Simulation summary

Formula, Space group, Method, Result
monoclinic Zn11Mg12PbSe24, Pm, HSEsol, cell volume per atom 24.6 Å3/atom
schafarzikite-type NiSb2O4, -, HSE06 hybrid DFT, calculated direct band gap 3.13 eV
BaV4O8, C2/m, HSE06 hybrid DFT, ΔH_f -2.75 eV per atom
Ba3V4O13, C2/c, r2SCAN meta-GGA, surface oxygen vacancy formation energy 4.35 eV